Simulation summary

Compound; System; Functional; Remark; Result
dissociative electron capture by gaseous SiOBr2 to give SiBr2⁻ and atomic oxygen; -; PBE0-D3(BJ)//ωB97X-D3(BJ); not checked against measurements; thermochemical threshold energy at 0 K 3.77 eV
Si(110) with a single hydrogen atom chemisorbed on each first-layer silicon atom; etch step (*Si)(*SiH)2SiH + HBr(g) → (*Si)(*SiH)SiHBr + *SiH2 (HBr breaking the Si-Si chain bond), 1.25 nm² supercell; transition-state theory on r2SCAN+rVV10; this method missed its lab check on barriers; "log10 of the rate of crossing the barrier in s⁻¹ (from the gas at 1 Torr, per free site, 25 °C) -21.5; log10 of the rate of crossing the barrier in s⁻¹ (from the gas at 1 Torr, per free site, 250 °C) -10.9; log10 of the rate of crossing the barrier in s⁻¹ (from the gas at 1 Torr, per free site, 600 °C) -5.1; log10 of the rate constant of crossing the barrier in s⁻¹ (from the adsorbed state, 25 °C) -14.3"
a-InGaZnO4 (6.9 OH/nm²); "surface Ga atom (bonded to 5 O; 4.4 Å below the adsorbate-free surface's top heavy atom) beside reacted SiH2I2 (split into SiH2 (on O), I (on Zn) and I (on In)), 0.86 nm⁻² coverage"; PBEsol ΔSCF on r2SCAN+rVV10 geometries; "its lab check passed, but had no case like this; one small patch, and a learned potential made the glass; the surface is metastable, as it has a lower form; its calibration, in a metal, may not carry over; other products may be lower"; core-level Ga 2p3/2 binding energy (from the vacuum level of the adsorbate-free surface, calibrated to one measured line) 1121.73 eV
H2S adsorbed at the bare (0001) face of β-Si3N4; molecular adsorption, coverage 0.67 nm⁻²; RPBE-D3//r2SCAN+rVV10; "not checked against measurements; the surface is metastable, as it has a lower form; at best metastable, as a reacted form is lower in r2SCAN+rVV10"; adsorption energy (negative if bound) -1.34 eV
GeH2F⁺ formation from gas-phase GeH3F (e⁻ + GeH3F → GeH2F⁺ + H + 2e⁻); -; r2SCAN-D4//ωB97X-D3(BJ); not checked against measurements; thermochemical threshold energy at 0 K 11.84 eV
vacancy-compensated Y-doped Pca2₁ Hf0.5Zr0.5O2, Y on 6.25% of cation sites and vacancies on 1.56% of O sites; ε = -1% (biaxial), (111) film, Hf15Zr15Y2O63 SQS supercell, uniform P reversal along the tetragonal-mediated path; HSE06 on r2SCAN+rVV10 geometries; -; calculated band gap (at the transition state) 5.33 eV
CHCHCHCCHCHC* → CCHCHCCHCHC* + H* on Rh(211); -; RPBE//rev-vdW-DF2; -; activation barrier from the adsorbed reactant 0.12 eV
Si3Ge:Al (P-4m2, 12.5% of Ge sites, [Al] = 1.5×10²¹ cm⁻³); ordered alloy supercell, periodic charge-neutral doping, pristine r2SCAN lattice constants, SOC not included; TASK on r2SCAN geometries; not checked against measurements; "shift of the valence band edge on doping (aligned at the host's cores) 0.193 eV; spectral weight kept by the valence band edge 94 %; share of the valence band edge on Al 4.1 %; shift of the conduction band edge on doping (aligned at the host's cores) 0.139 eV; spectral weight kept by the conduction band edge 90 %; share of the conduction band edge on Al 2.1 %"
Sr4Ti3O10 (Ruddlesden-Popper); (001) film at +0.5% biaxial strain, space group Cmc21, the ideal Ruddlesden-Popper cell's axes a ≤ b; DFT-PBEsol; "not checked against measurements; functionals disagree on whether it's polar; its symmetry isn't settled"; "mean polar displacement of Ti along a 0.023 Å; mean polar displacement of Ti along b 0.023 Å; mean polar displacement of Ti along c 0.000 Å"
bare Mo(110); inhibitor layer of pivalic acid (bound by tBuCOOH → C5H9O* + O* + ½ H2), 1.54 nm² cell; optB88-vdW//r2SCAN+rVV10; "r2SCAN+rVV10 missed its lab check on layers' densities and losses; the first product reacted further"; saturation coverage (until sites run out or further molecules gain over 2.0 eV less than the first) 2.6 molecules per nm²
hydrogenated a-SiC containing 42 atom % H (Si40C44H60 supercell); reaction Si-H + H2O → Si-OH + H2 of one molecule with one Si-H bond, single representative bond, r = 1.48 Å, attacked Si: r(Si-H) = 1.48 Å, r(Si-C) = 1.87/1.89/1.90 Å, leaving H: bound to 1 Si; rev-vdW-DF2 on r2SCAN+rVV10 geometries; "not checked against measurements; the glass is a bond-switching model"; energy of the molecule beside the bond before it reacts (relative to the free gas and the empty glass) -0.26 eV
five-coordinate site of GaF3(01-12); reaction Ga* + F* + CH4(g) → Ga(CH3)* + HF(g) at a top Ga atom (originally bonded to 5 F), surface unit cell of 2.01 nm²; ωB97M-V//r2SCAN+rVV10; "not checked against measurements; a state may be metastable"; reaction energy of the ligand's uptake 1.49 eV
Se at the Σ5 symmetric tilt grain boundary on the (210) plane with [001] tilt axis in fcc Cu; preferred interstitial site, areal solute density 1/0.86 nm⁻²; DFT (r2SCAN); this method missed its lab check; segregation energy from a substitutional site in bulk Cu (negative if bound) -0.17 eV
(31-41) TB in WC-type TaN; -; DFT-PBEsol; not checked against measurements; work of separation 3.54 J/m²
amorphous oxide of In and Zn in the atomic ratio 1:5; "O atom (neighbours Zn at 2.00 Å (which has 4 O), Zn at 2.00 Å (3 O), Zn at 2.03 Å (4 O), In at 2.19 Å (6 O); 2.61 Å from the defect) at interstitial H (charge -1; as H on metal; nearest metals Zn at 1.7 Å, Zn at 1.7 Å, In at 2.7 Å, In at 3.0 Å and Zn at 3.0 Å)"; DFT (r2SCAN); "not checked against measurements; a learned potential made the glass; usually not the lowest form at this charge; without the cell's charged background, about 0.2 eV higher per unit of positive charge; with the core hole its sign may differ"; "initial-state O 1s binding-energy shift (relative to its element's mean in the defect-free film) -0.14 eV; initial-state O 1s binding-energy shift (relative to the same atom without the defect) -0.32 eV"
the reaction AlCpCl* → Al(Cp)* + Cl* on Al-terminated γ-TiAl(110); -; optB88-vdW//rev-vdW-DF2; "the same calculation in rev-vdW-DF2 missed its lab check; the top lies below the separated reactants or products"; activation barrier from the adsorbed reactant 0.26 eV